Simulation summary

crystal  space group  system  theory  remark  result
(TaxSb1−x)2O5 (x = 0.25)  C2/c  random alloy  r²SCAN  -  average first-neighbour Ta–O interatomic distance 2.00 Å; average first-neighbour Sb–O interatomic distance 2.00 Å
α-aluminum oxide  R-3c  Rh on the Al site  r2SCAN with HSE06 band edges  further charges may be stable  number of unpaired electrons (q = -4) 0.00
Ba1 In2 P2 (10-10) surface  P63/mmc  top layer In (out of InP), then P (out of InP) and Ba, from the bulk band edges  HSE  -  electron affinity 1.9 eV
m-zirconium dioxide  -  Ti on the Zr site adjacent to Sr on the Zr site  r²SCAN  -  metastable (-/2-) level relative to the valence band maximum 0.61 eV
MgNb2O6 (magnesium niobate)  Pbcn  Li on the Mg site, in the growth limit that most favours this defect  r2SCAN with HSE06 band edges  -  defect formation energy at mid-gap 0.50 eV
2H-tungsten ditelluride  -  H at an interstitial site  r2SCAN+rVV10 with HSE06 band edges  -  (+/0) level relative to the valence band maximum 0.90 eV; (+/0) level's depth below the conduction band minimum 0.34 eV
Ca3 Ga2 P4  C2/c  H at an interstitial site, in the growth limit that most favours this defect  r2SCAN with HSE06 band edges  -  defect formation energy at mid-gap 0.93 eV
IrxNi1−xGe (x = 0.25)  Pnma  random alloy  r²SCAN  -  ΔEf -0.3 eV per atom
α-quartz SiO2  P3221  Hf on Si's site  HSE  shallow levels aren't counted  charge state with the lowest formation energy at every EF in the gap 0 e
Al2 Ce1 Pt1 (001) surface  Cmcm  top layer Al, then CePt  r²SCAN  -  vertical relaxation of surface aluminum (negative towards the centre of the slab) -0.16 Å
stannite copper cadmium germanium sulfide (110) surface  -  top layer a half layer of Cu, then S, from the bulk band edges  HSE  -  electron affinity 4.6 eV
Mg1 O6 Sr2 Te1  C2/m  Dy on the Sr site  r2SCAN with HSE06 band edges  further charges may be stable  number of unpaired electrons outside 4f shells in charge state +1 0.00; number of unpaired electrons outside 4f shells in charge state 0 1